Computed values

Calculations on ZnHf₄N₃ (P6₃/mmc) with DFT-r2SCAN yield a root-mean-square Fermi velocity of 4.01 10⁵ m/s, a plasma frequency along a of 3.39 eV, a plasma frequency along b of 3.39 eV and a plasma frequency along c of 3.09 eV.
With DFT-r2SCAN, we obtain for NaScCl₄(111) surface (Pbcn) a surface energy of 0.19 J/m2.
With DFT-HSE06, we obtain for Ca₂ZnAsN (Fmmm) an energy of formation of -0.85 eV/atom.
With r2SCAN+rVV10, we obtain for La2SiO2 (I4/mmm) a largest atomic moment of 0.55 μB, a magnetisation of 0.00 T and a lead of parallel spins over the best other order of -25 meV per magnetic atom.
With rev-vdW-DF2, we obtain for PdS₂Cl₆ (P1̄) a net moment of 0.00 μB/atom.
Calculations on GaAl3P4 (P-43m) with a fit to the RPA's screening (on r2SCAN's bands) yield an inverse range of the screening of 1.21 Å⁻¹.
With DFT-r2SCAN, we obtain for LaNi₂Ge₂ (C2/c) a spin polarisation of the current, negative for the minority spin of 0.00 %, a lowest plasma frequency of any direction of 2.98 eV, a highest plasma frequency of any direction of 3.39 eV, a resistivity times mean free path of 16.5 10⁻¹⁶ Ω m², a resistivity times mean free path, along the best axis of 15.3 10⁻¹⁶ Ω m² and a resistivity times mean free path, along the worst axis of 18.5 10⁻¹⁶ Ω m².
Calculations on ZrGe₄O₁₀ (P1̄) with DFT-r2SCAN yield a shear modulus of 129 GPa and a Young's modulus of 327 GPa.